- hexagonal Ni6Ge2P (space group P-62m, No. 189), -1% biaxial strain in the (0001) plane: DFT-r2SCAN calculated band-gap energy 0.00 eV
- trigonal HfSnSi2O8 (space group P3m1, No. 156), on the lattice of SnGeSi2O8: DFT-PBEsol calculated band-gap energy 3.60 eV